Simulation summary

With EAM (force field), we obtain for Fe2Co2NiPt3 (#69) an aggregate shear-wave velocity V_S of 1.906 km s⁻¹ and a θ_D from elastic constants of 277.4 K.
With GFN1-xTB (tight binding), we obtain for ZnCdGa4O8 (#12) an aggregate shear-wave velocity V_S of 2.490 km s⁻¹ and a θ_D from elastic constants of 368.3 K.
Calculations on Ge2Sn2TeSSe2 (#8) with GGA-PBEsol yield an aggregate shear-wave velocity V_S of 1.564 km s⁻¹ and a θ_D from elastic constants of 178.5 K.
Calculations on SrCaMgPBi (Cmc21) with HSE06 yield an aggregate shear-wave velocity V_S of 2.387 km s⁻¹ and a θ_D from elastic constants of 255.3 K.
With PET-OMat-S (machine-learned potential), we obtain for CsRbLi2BrCl3 (#8) an aggregate shear-wave velocity V_S of 1.738 km s⁻¹ and a θ_D from elastic constants of 184.1 K.
With GGA-PBEsol, we obtain for Ba3MgSe4 (Pm-3m) an aggregate shear-wave velocity V_S of 2.198 km s⁻¹ and a θ_D from elastic constants of 228.4 K.
Calculations on Y3Sc2InN6 (#12) with GGA-PBEsol yield an aggregate shear-wave velocity V_S of 4.483 km s⁻¹ and a θ_D from elastic constants of 628.0 K.
With MACE-MPA-0 (machine-learned potential), we obtain for PdPt7Ge2 (#8) an aggregate shear-wave velocity V_S of 1.835 km s⁻¹ and a θ_D from elastic constants of 242.2 K.